Computed values

Within r²SCAN, Li3VO4·6H2O (R3) (at 300 K) is found to have a heat-capacity-weighted anharmonic linewidth (% of frequency) of 3.0.

monosodium phosphoramidate (NaPO3NH3) (P63) (at 300 K) was studied in r²SCAN, where its heat-capacity-weighted anharmonic linewidth (% of frequency) equals 2.5.

KBOC (K3B6O10Cl) (R3m) (at 600 K) was studied in r²SCAN, where its heat-capacity-weighted anharmonic linewidth (% of frequency) equals 6.3.

Within r²SCAN, Ca4Al6O12S (I-43m) (at 600 K) is found to have a heat-capacity-weighted anharmonic linewidth (% of frequency) of 4.6.

Within r²SCAN, RbC4O2N2H3S (C2/m) (at 300 K) is found to have a heat-capacity-weighted anharmonic linewidth (% of frequency) of 4.0.

Within r²SCAN, AgP3O9 (C2221) (at 300 K) is found to have a heat-capacity-weighted anharmonic linewidth (% of frequency) of 3.4.

Within r²SCAN, Sr2BN2I (P21/m) (at 600 K) is found to have a heat-capacity-weighted anharmonic linewidth (% of frequency) of 3.9.

low-temperature magnesium nickel hydride (at 300 K) was studied in r²SCAN, where its heat-capacity-weighted anharmonic linewidth (% of frequency) equals 5.6.

Pr(SO4)(OH) (P21/c) (at 300 K) was studied in r²SCAN, where its heat-capacity-weighted anharmonic linewidth (% of frequency) equals 2.0.

Within r²SCAN, Pb8Zn(BO3)6 (R-3) (at 300 K) is found to have a heat-capacity-weighted anharmonic linewidth (% of frequency) of 6.1.

Within r²SCAN+U, CaNi3(CO3)4 (R32) (at 600 K) is found to have a heat-capacity-weighted anharmonic linewidth (% of frequency) of 4.9.

Within r²SCAN, Sr2Si2O5(OH)2·H2O (Fdd2) (at 300 K) is found to have a heat-capacity-weighted anharmonic linewidth (% of frequency) of 2.9.

Within r²SCAN+U, Co2(OH)3Cl (C2/m) (at 300 K) is found to have a heat-capacity-weighted anharmonic linewidth (% of frequency) of 2.3.

köttigite (Zn3(AsO4)2·8H2O) (at 300 K) was studied in r²SCAN+rVV10, where its heat-capacity-weighted anharmonic linewidth (% of frequency) equals 3.4.

Within r²SCAN, K2Cu3P4O12F4 (P21/c) (at 300 K) is found to have a heat-capacity-weighted anharmonic linewidth (% of frequency) of 4.1.

potassium μ-oxo-bis(pentachlororuthenate(IV)) (K4Ru2OCl10) (I4/mmm) (at 300 K) was studied in r²SCAN+rVV10, where its heat-capacity-weighted anharmonic linewidth (% of frequency) equals 5.7.

sodium hydrogen selenate (NaHSeO4) (P21/c) (at 300 K) was studied in r²SCAN, where its heat-capacity-weighted anharmonic linewidth (% of frequency) equals 4.2.

sodium metaborate (NaBO2) (R-3c) (at 300 K) was studied in r²SCAN, where its heat-capacity-weighted anharmonic linewidth (% of frequency) equals 4.8.

Within r²SCAN, benitoite-type TlGe3TaO9 (at 300 K) is found to have a heat-capacity-weighted anharmonic linewidth (% of frequency) of 4.8.

Within r²SCAN, BaO3 (Aea2) (at 300 K) is found to have a heat-capacity-weighted anharmonic linewidth (% of frequency) of 5.0.

BaAgB9O15 (R3c) (at 300 K) was studied in r²SCAN, where its heat-capacity-weighted anharmonic linewidth (% of frequency) equals 3.0.

Within r²SCAN, Cu2WO4 (P-1) (at 300 K) is found to have a heat-capacity-weighted anharmonic linewidth (% of frequency) of 3.2.

Within r²SCAN, Rb2MoO3(SeO3) (Pnma) (at 300 K) is found to have a heat-capacity-weighted anharmonic linewidth (% of frequency) of 4.6.

Within r²SCAN, BiP3O9 (P21/c) (at 600 K) is found to have a heat-capacity-weighted anharmonic linewidth (% of frequency) of 4.4.

Within r²SCAN, AgBS2 (R3c) (at 300 K) is found to have a heat-capacity-weighted anharmonic linewidth (% of frequency) of 4.6.

NaBaP3O9 (P212121) (at 600 K) was studied in r²SCAN, where its heat-capacity-weighted anharmonic linewidth (% of frequency) equals 5.0.

Na4Li5(BO3)3 (C2/c) (at 300 K) was studied in r²SCAN, where its heat-capacity-weighted anharmonic linewidth (% of frequency) equals 4.2.

Within r²SCAN, YbB2O4 (Pbcn) (at 300 K) is found to have a heat-capacity-weighted anharmonic linewidth (% of frequency) of 3.1.

tychite (Na6Mg2(CO3)4(SO4)) (at 300 K) was studied in r²SCAN, where its heat-capacity-weighted anharmonic linewidth (% of frequency) equals 3.3.

K3NpO4(OH)2·2H2O (P21/c) (at 300 K) was studied in r²SCAN, where its heat-capacity-weighted anharmonic linewidth (% of frequency) equals 4.9.

K3Ho(PO4)2 (P21/m) (at 300 K) was studied in r²SCAN, where its heat-capacity-weighted anharmonic linewidth (% of frequency) equals 2.5.

Within r²SCAN, Na3LiP2O7 (C2221) (at 300 K) is found to have a heat-capacity-weighted anharmonic linewidth (% of frequency) of 5.1.